GW (G0W0@PBE) predicts that BaTiO3 (Amm2) (-2% biaxial strain in the (001) plane) has a calculated band gap of 3.95 eV. In experiments on unstrained BaTiO3 (perovskite, P4mm), the band gap is 3.3 eV (approximate).
r2SCAN meta-GGA predicts that orthorhombic ordered Ga0.5Al0.5As (Pmc21) has a calculated band gap of 1.45 eV.
DFT (PBEsol) gives rhombohedral BFO (-0.75% biaxial strain in the (0001) plane) a calculated band gap of 0.81 eV.
optB86b-vdW gives orthorhombic MoW2Si6 (C222) (+2.4% uniaxial strain along [100], other dimensions held) a calculated band gap of 0.00 eV.
rev-vdW-DF2 predicts that hexagonal zinc(II) selenide has a calculated band gap of 1.29 eV. In experiments on it, the band gap is 2.8 eV (wurtzite).
HSE06+D3(BJ) gives tetragonal CaTiO3 (calcium titanium oxide) (P4mm) a calculated band gap of 3.76 eV. In experiments on CaTiO3 (perovskite, Pnma), the band gap is 3.5 eV (approximate).
HSE06 hybrid DFT gives an ultrathin sheet of HfTe5 (hafnium pentatelluride) (remark: doubtful: the step to a band edge, which was taken from another method's bands, may not hold here) a calculated band gap of 0.00 eV.
r2SCAN meta-GGA predicts that an ultrathin sheet of MoSeTe has a calculated band gap of 1.25 eV.
PBE+D3(BJ) gives rhombohedral Ag2I3 (R-3c) (at 2 GPa) a calculated band gap of 0.00 eV.
DFT-LDA predicts that trigonal AgRbI2 (P-3m1) has a calculated band gap of 1.84 eV.
DFT (PBE) gives spinel zinc indate (Fd-3m) (+0.5% biaxial strain in the (001) plane) a calculated band gap of 1.14 eV.
PBEsol+D3(BJ) gives Ga3AlP2As2 (Amm2) a calculated band gap of 1.00 eV.
HSE06@PBE predicts that orthorhombic NbBiCa2O6 (Pmm2) has a calculated band gap of 2.57 eV.
HSE06 hybrid DFT predicts that monoclinic TiSi2O6 (C2) has a calculated band gap of 6.13 eV.
HSE06 hybrid DFT gives Sr2TiMoO6 (Fm-3m) a calculated band gap of 0.00 eV.
HSE06@PBE gives InAl2N3 (P3m1) (-2% uniaxial strain along [1-100]) a calculated band gap of 1.53 eV.
DFT (PBE) predicts that monoclinic NaHS (sodium bisulfide) (P21/m) (+5.4% shear strain between [001] and [010]) has a calculated band gap of 3.21 eV.
PBE0@PBE gives tetragonal HgK2F2Cl2 (I4/mmm) a calculated band gap of 3.82 eV.
revPBE predicts that tetragonal LiNiLa2Sb4 (P-4m2) (+2% biaxial strain in the (100) plane, other dimensions held) has a calculated band gap of 0.00 eV.
DFT (PBEsol) gives monoclinic ordered Sn0.75Si0.25O2 (C2/m) (+1% biaxial strain in the (001) plane, other dimensions held) a calculated band gap of 1.04 eV.
GW (G0W0@PBE) predicts that trigonal ordered MgS0.5Se0.5 (P3m1) (at 1 GPa) has a calculated band gap of 4.27 eV.
B3LYP gives CsPbI3 (P4/mbm) (-3% biaxial strain in the (001) plane) a calculated band gap of 2.20 eV.
HSE06@PBE predicts that trigonal SnRbCsF6 (P3m1) has a calculated band gap of 7.82 eV.
DFT (PBE) predicts that tetragonal Au5Pd3 (I4/mmm) has a calculated band gap of 0.00 eV.